At the LDA level, RbRhO$_2$ (space group R-3m, rhombohedral) shows a C$_{33}$ of 214.0 GPa, a C$_{44}$ of 70.71 GPa, a Poisson's ratio (Hill) of 0.265, a polycrystalline longitudinal sound velocity of 5.991 km s⁻¹, an isotropic aggregate V$_S$ of 3.388 km s⁻¹ and a Debye temperature Θ$_D$ from the average sound velocity of 479.1 K.